r2SCAN+SOC predicts that Bi2Pd (Fm-3m, no. 225) has a density of states within about 0.4 eV of the Fermi level of 0.391 states/eV per atom.
DFT (r2SCAN) gives Ga incorporated on the Al sublattice in ZnCrAlS4 (Imma, no. 74) (1 in 4) a lattice constant a of 7.082 Å, a lattice constant b of 7.088 Å, a lattice constant c of 10.03 Å, a mean distance from the doped site to its 6 nearest neighbours of 2.443 Å and a change in volume per atom of 0.477 %.
MS0 predicts that a neutral vacancy on the O sublattice (site 3 of 8) in BiTeO4 (Cc, no. 9) (24-atom cell, from the pure elements) (remark: doubtful: it includes the strain energy of another functional's geometry) has a formation energy of 2.3 eV.
DFT (LDA) gives TiCuSb (I4/mmm, no. 139) (remark: doubtful: it includes the strain energy of another functional's geometry) a formation energy of -0.3 eV/atom.
DFT-PBEsol predicts that Cl incorporated on the F sublattice in LiWF6 (Fm-3m, no. 225) (1 in 24) has a substitution energy of 2.3 eV.
PBEsol+DMFT predicts that MgV2Ga4 (I4/mmm, no. 139) has a largest lasting moment of a d shell in the paramagnet of 0.561 μB and a largest instantaneous moment of a d shell of 1.981 μB.
PET-OMat-S (machine-learned potential) gives ordered Hg0.25Zn0.75S0.75Se0.25 (P3m1, no. 156) a formation energy of -0.6 eV/atom.
DFT (LDA) predicts that MgScNi(10-10) surface (P-62m, no. 189) (6.1 Å film) has a work function of 3.5 eV.
DFT (r2SCAN) gives the (010) surface of HfZrN2 (C2/m) (7.9 Å film) a density of states within about 0.2 eV of the Fermi level of 0.523 states/eV per atom.
PET-OMat-S (machine-learned potential) predicts that FeNi5 (P4/mmm) has an elastic constant C44 of 123.3 GPa, a Poisson's ratio (Hill average) of 0.292, a longitudinal speed of sound in a polycrystal of 5.840 km/s, a transverse speed of sound in a polycrystal of 3.163 km/s and an elastic Debye temperature of 473.9 K.
DFT (r2SCAN) gives the (11-20) surface of CaZnPH (P63mc) (9.9 Å film) an electron affinity of 2.8 eV.
vdW-DF predicts that Pt incorporated on the Ni sublattice in PdNiGe (P4/nmm, no. 129) (1 in 8) has a density of states within about 0.4 eV of the Fermi level of 0.234 states/eV per atom.
hybrid DFT (HSE06) gives V substituting for Nb (next to 12 Cr, 3 Nb and 1 W) in Nb3WCr8 (P3m1) (1 in 9) a density of states within about 0.4 eV of the Fermi level of 0.703 states/eV per atom.
EV93 predicts that the (110) surface of Sc2RuBi (P4/mmm) (9.2 Å film) has a work function of 3.5 eV.
rVV10 gives a sheet of In2Ga4Te5Se (Cm) (2 layers) (remark: doubtful) an electron affinity of 4.2 eV.
DFT (r2SCAN) gives Hf incorporated on the Ru sublattice in CsCl-type VRu (12.5% Hf) a lattice constant a of 3.014 Å, a mean distance from the doped site to its 8 nearest neighbours of 2.639 Å and a change in volume per atom of 2.788 %.
hybrid DFT (HSE06) gives ordered Sr0.5Ca0.5Y2O4 (F-43m, no. 216) a volume of 16 Å³/atom.
hybrid DFT (HSE06) gives Ti3MoNi2 (P4/mmm, no. 123) a density of states within about 0.2 eV of the Fermi level of 0.735 states/eV per atom.
hybrid DFT (HSE06) gives ordered In0.4Ga0.6P0.8As0.2 (Cm, no. 8) a lattice constant a of 13.30 Å, a lattice constant b of 4.004 Å, a lattice constant c of 9.853 Å, a density of 4.627 g/cm³, a mean distance to the nearest neighbour of 2.418 Å and a β of the conventional cell of 119.3 °.
DFT (r2SCAN) gives Ga substituting for B in Pd2B (Pnnm) (1 in 8) a density of states within about 0.4 eV of the Fermi level of 0.256 states/eV per atom.
r2SCAN+D3(BJ) predicts that a 2D sheet of C3NH5Br (P-1, no. 2) (1 layer) (remark: doubtful: two programs disagree under rVV10) has a hole mass (harmonic mean over directions) of 3.668 m_e.
r2SCAN+rVV10 predicts that a neutral vacancy on the N sublattice (next to 4 Ti and 2 Zr) in CrTi2ZrN4 (P4/mmm, no. 123) (32-atom cell) has a density of states within about 0.4 eV of the Fermi level of 0.393 states/eV per atom, a spin polarisation near the Fermi level of 7.29 % and a largest spin moment on one atom of 2.711 μB.
DFT (LDA) gives neutral antisite Tl on the Zr sublattice in TlCdZrF7 (Cmcm, no. 63) (40-atom cell) a calculated widest gap near the Fermi level of 3.092 eV and a calculated gap between filled and empty levels of 0.000 eV.
PET-MAD-S 1.6 (machine-learned potential) gives CsPo (P6_3/mmc, no. 194) a volume of 56 Å³/atom.